[DFT-PBE] TaSe2, sheet, -1% uniaxial strain in its plane, at right angles to a shortest lattice vector: work function φ = 5.40 eV
[DFT (LDA)] SnTiS₄, 2D slab (remark: doubtful): work function φ = 6.56 eV
[DFT-PBEsol] MoReSe4, sheet, +0.8% uniaxial strain in its plane, at right angles to a shortest lattice vector: work function φ = 4.41 eV
[DFT-PBE] Ti2SSe3, sheet, +1.5% uniaxial strain in its plane, at right angles to a shortest lattice vector, other dimensions held: work function φ = 5.33 eV
[optB86b-vdW] MoNbS₄, 2D slab: work function φ = 6.17 eV
[DFT-PBE] LaTe3, sheet, -1% biaxial strain in its plane: work function φ = 5.00 eV
[DFT-r2SCAN] ReMoS₄, 2D slab: work function φ = 4.63 eV
[LDA+SOC] TiSSe, 2D slab, uniaxial ΔL/L_0 = -2.4% along the in-plane direction orthogonal to a shortest lattice vector: work function φ = 5.72 eV
[DFT-PBE] SnHfSe₄, 2D slab, constrained to the HfSnS₄ lattice: work function φ = 5.55 eV
[DFT-PBE] VHfS₄, 2D slab: work function φ = 5.87 eV
[DFT-HSE06] LaNdSe₆, 2D slab, constrained to the NdLaTe₆ lattice (remark: doubtful: this k-mesh is coarse for a metal): work function φ = 6.58 eV
[HSE03] FeI₂, 2D slab (remark: doubtful: this k-mesh is coarse for a metal): work function φ = 5.20 eV
[PBEsol+D3(BJ)] In₂Te₃, 2D slab, under an in-plane biaxial strain of +2%: work function φ = 5.31 eV
[DFT-PBE] Nb₂Se₃S, 2D slab (remark: doubtful): work function φ = 5.67 eV
[DFT-PBE] ReWO₆, 2D slab (remark: doubtful): work function φ = 6.84 eV
[revPBE] NbSe2, sheet: work function φ = 5.45 eV
[DFT-PBEsol] MoTiSe₄, 2D slab: work function φ = 5.60 eV
[DFT-PBEsol] VMoO5, sheet, +2% uniaxial strain in its plane, at right angles to a shortest lattice vector: work function φ = 5.42 eV
[PW91] Nb2Se2STe, sheet, on the lattice of Mo2Se2STe (remark: doubtful): work function φ = 4.88 eV
[PBEsol+SOC] MgSiSe₃, 2D slab (remark: doubtful): work function φ = 6.24 eV
[revPBE] ReSSe, sheet (remark: doubtful): work function φ = 4.12 eV
[PW91] ZrSeTe, sheet, -1% biaxial strain in its plane: work function φ = 4.99 eV
[DFT (LDA)] WNbS₂Se₂, 2D slab, under an in-plane biaxial strain of +0.75% (remark: doubtful): work function φ = 6.04 eV
[r2SCAN+rVV10] SnTiS₃Se, 2D slab, under an in-plane biaxial strain of +3%: work function φ = 6.28 eV